First-principles data

Th6CoTl2 in P-62m
functional: r2SCAN
ρλ along the worst axis: 25.1 ×10⁻¹⁶ Ω m²

Pt3AgB in R-3m
functional: r2SCAN
ρλ along the worst axis: 13.5 ×10⁻¹⁶ Ω m²